Calculated properties

In4GaAsBi4 (Imm2, No. 44) by LDA => near-Fermi-level density of states (DOS, window half-width ≈ 0.2 eV) 0.084 states/eV per atom
TaPd2Al (P4/mmm), +2% biaxial strain in the (001) plane, other dimensions held by HISS+SOC => near-Fermi-level density of states (DOS, window half-width ≈ 0.2 eV) 0.505 states/eV per atom, average electron speed at the Fermi level 6.153 10⁵ m/s, strain energy per atom 14.63 meV atom⁻¹, half-trace of the in-plane stress tensor (compression negative) 7.709 GPa